DFT results

Compound, Symmetry, System, Method, Remark, Result
the gas-phase dissociative ionization e⁻ + AlMe2(AsH3) → AlMe2 + AsH3⁺ + 2 e⁻, -, -, ωB97M-V//ωB97X-D3(BJ), not checked against measurements, thermochemical threshold Eth(0 K) 9.94 eV
La7Pd3, P63mc, r²SCAN geometry, LAK, -, average carrier speed at the Fermi level 2.12 ×10⁵ m/s
ScSi(010) slab with one O atom substituted at the Si site 2.1 Å below its Sc-terminated surface, -, "axes c < a < b, O relaxes off the site", RPBE on rescaled rev-vdW-DF2 geometries, the same calculation in rev-vdW-DF2 missed its lab check on pure metals, "formation energy of substitutional O on the Si site relative to H2O(g) − H2(g) and Si(s) 0.36 eV; impurity segregation energy, E(this site) − E(same site type 5.4 Å deep) -0.10 eV"
aqueous etch step in which water breaks the Si-H bond of Si(SiH3)3-H (cluster model for silicon) with the aid of H3PO4, -, "microsolvated by 3 additional H2O, c(etchant) = 1 mol/L, direct path without an adduct", PBE0-D3(BJ)/SMD//B3LYP-D4, this method missed its lab check, "ΔG‡(25 °C, largest rise from reactants or any earlier minimum) 140.5 kJ mol⁻¹; log10 of the Eyring rate constant per bond (s⁻¹) at 25 °C and 1 M etchant -11.8"
"trimethylsilylated α-cristobalite SiO2(101) (2.4 OSiMe3/nm², 2.4 OH/nm²)", -, "surface O atom (bonded to H and Si, and to Al of the adsorbate; 3.3 Å below the adsorbate-free surface's top heavy atom) beside intact adsorbed AlMe2(OiPr), at a coverage of 0.61/nm²", HSE06 ΔSCF on r2SCAN+rVV10 geometries, "its lab check passed, but had no case like this; one of several forms of this termination", "O 1s core ionization energy (relative to the vacuum level of the surface with no adsorbate, calibrated using one experimental peak) 538.83 eV; O 1s chemical shift referenced to the substrate's own O 1s line 1.60 eV"
the aqueous reaction HF + Si(OH)3(OSiH3) → H2O + SiF(OH)2(OSiH3), -, "undissociated molecules at 1 mol/L in pure water, no explicit solvent", ωB97M-V/C-PCM//B3LYP-D4, checked against only a few measurements, G(products) − G(reactants) at 25 °C -30.7 kJ mol⁻¹
diamond (carbon), -, "carbon self-interstitial, charge +1, spin 1/2, about D2 symmetry, nucleus: C with 4 C at 1.52 to 1.54 Å, 4.64 Å from the atom with the most spin, mean of 4 alike", HSE06 hybrid DFT, -, isotropic ¹³C hyperfine coupling constant 3.21 MHz; dipolar ¹³C hyperfine coupling constant T (A∥ = a_iso + 2T) 0.47 MHz; spin-up minus spin-down electron count in the atom's Voronoi cell 0.004 electrons; local p-channel spin population (PAW-sphere projection) 0.002 electrons
the aqueous equilibrium [Ce(H2O)8]³⁺ + Br⁻ ⇌ [CeBr(H2O)8]²⁺, -, -, PBE0-D3(BJ)/SMD//B3LYP-D4 with no outer waters, the same calculation in ωB97M-V/SMD missed its lab check; the method's mean absolute error on like measurements is 8.8 log units, log10 K_assoc at T = 25 °C 2.7
scandium digermanide (ScGe2), Cmcm, "(110) surface orientation, in-plane transport direction orthogonal to [001], no grain boundaries, purely diffuse surface scattering", r2SCAN + a Boltzmann size-effect model, not checked against measurements; its bulk resistivity comes from a calculation that missed its lab check, "ρ(295 K) of a square wire, w = h = 5 nm 71.0 uOhm cm; ρ(295 K) of a square wire, w = h = 10 nm 50.5 uOhm cm; ρ(295 K) of a square wire, w = h = 20 nm 40.1 uOhm cm"
gallium arsenide (GaAs), F-43m, "[100] tensile test under a steady hydrostatic tensile preload of 2 GPa, otherwise free to deform, stress and strain zeroed after preloading", r2SCAN meta-GGA, -, transverse strain ε⊥ orthogonal to [010] and the load under an applied tensile strain of 1% -0.3 %; transverse strain ε⊥ orthogonal to [010] and the load under an applied tensile strain of 2.5% -0.7 %; transverse strain ε⊥ orthogonal to [010] and the load under an applied tensile strain of 5% -1.2 %; transverse strain ε⊥ orthogonal to [010] and the load under an applied tensile strain of 7.5% -1.7 %; transverse strain ε⊥ orthogonal to [010] and the load under an applied tensile strain of 10% -2.1 %; transverse strain ε⊥ orthogonal to [010] and the load under an applied tensile strain of 12.5% -2.5 %
β-Ga2O3 (C2/m) with Zr on 1.67% of the Ga sites (6.3×10²⁰ cm⁻³), -, "periodic array of neutral dopants, site beside 6 O, at the undoped r2SCAN lattice, no spin-orbit coupling", LAK on r2SCAN geometries, the same calculation in HSE06 missed its lab check, absorption-edge blueshift of the pristine host in the rigid-band approximation (RBA) at equivalent electron doping 0.828 eV; optical mass m_opt of the unperturbed host bands filled to the same electron concentration 0.393 m₀; rigid-band unscreened plasma energy of the pristine host at equal electron density 1.49 eV
silicon–tungsten neutral-atom pair in isolation, -, "lowest electronic state found, relative to the separated-atom limit", scalar-relativistic MP2, "not checked against measurements; lacks spin-orbit coupling, which matters here", interatomic potential at 1.6 Å 5.631 eV; interatomic potential at 1.8 Å -0.109 eV; interatomic potential at 2 Å -2.628 eV; interatomic potential at 2.2 Å -3.124 eV
[In(C2H3O2)2(H2O)4]+ (solvent: water), -, "octahedral, singlet, ligand bound by 2 carboxyl O; ligand, in any protonation state: acetate", ωB97M-V/SMD//B3LYP-D4 with no outer waters, -, IAO net charge q(In) 1.64 e; mean intrinsic atomic orbital charge per acetate ligand -0.58 e; mean IAO partial charge on the H₂O ligands 0.13 e; partial charge on the most positive H atom from intrinsic atomic orbital analysis 0.442 e
an O vacancy with added S near the interface of amorphous Al2O3 on amorphous InGa3Zn2O8, -, 0.3 Å into the amorphous InGa3Zn2O8 from interface 1, HSE06 hybrid DFT, one site in one model, "net spin moment, q = +1 1 Bohr magnetons; shortest bond distance from the S atom, to a neighbouring Ga, charge state +1 2.341 Å; Q(S) from IAO analysis, charge state +1 -0.39 e; Hirshfeld spin population of the most spin-polarized atom, O, charge state +1 0.43 Bohr magnetons"
Si(nPr)Cl3 adsorbed on bare monoclinic WO3(001), -, "adsorbed as the whole molecule, 0.92 per square nanometre", RPBE-D3//r2SCAN+rVV10, "not checked against measurements; at best metastable, as a reacted form is lower in r2SCAN+rVV10", ΔE_ads (negative means binding) -0.76 eV
cobalt disilicide (CoSi2), Fm-3m, "fluorite phase, compressive loading parallel to [100], uniaxial stress condition", DFT (PBEsol), past the first instability in r2SCAN, compressive true stress σ_true at 26% compressive strain 152.1 GPa; compressive true stress σ_true at 28% compressive strain 177.8 GPa; compressive true stress σ_true at 30% compressive strain 206.8 GPa